- rock-salt PbSe (space group Fm-3m): rev-vdW-DF2 (remark: without LO-TO splitting) highest Γ-point phonon frequency 49 cm-1; vs observed: zone-centre TO phonon 44 cm⁻¹ (NaCl type, 77 K)
- BeZnO2 (space group P3m1), -0.75% equibiaxial strain in (0001): GGA-PBE (remark: without LO-TO splitting) highest Γ-point phonon frequency 823 cm-1
- Ag2HgI4 (space group I-4), +2.4% biaxial strain in the (001) plane, other dimensions held: GGA-PBEsol (remark: without LO-TO splitting) highest Γ-point phonon frequency 121 cm-1
- In2CO (space group P-6m2): SevenNet-l3i5 (machine-learned potential) (remark: without LO-TO splitting) highest Γ-point phonon frequency 484 cm-1
- RuOCl2, isolated sheet, isotropic in-plane strain of +2%: PET-MAD-S 1.6 (machine-learned potential) (remark: without LO-TO splitting) highest Γ-point phonon frequency 735 cm-1
- PtPd2 (space group I4/mmm): GGA-PBE (remark: without LO-TO splitting) highest Γ-point phonon frequency 189 cm-1
- ZnPbPAs (space group P3m1): GGA-PBEsol (remark: without LO-TO splitting) highest Γ-point phonon frequency 289 cm-1
- Sc2AlN3 (space group C2/m): PET-OMat-S (machine-learned potential) (remark: without LO-TO splitting) highest Γ-point phonon frequency 706 cm-1